Simulation summary

LAK predicts that Ba2SrIrO6 [Fm-3m, No. 225] has a magnetic moment per atom of 0.30 Bohr magnetons per atom.
GGA-PBE gives FeCoNi2B2 [Fmm2, No. 42] (+2.4% strain applied along the [010] axis) a magnetic moment per atom of 0.51 Bohr magnetons per atom.
GGA-PBEsol predicts that IrCo2Al [P4/mmm, No. 123] (remark: doubtful) has a magnetic moment per atom of 0.18 Bohr magnetons per atom.
HSE gives MgFe2O4 [I41/amd, No. 141] (-2.4% axial strain along [100] at fixed cross-section) a magnetic moment per atom of 0.00 Bohr magnetons per atom. Experiment gives unstrained MgFe2O4 (spinel, Fd-3m) a saturation moment per atom of 0.157 μB.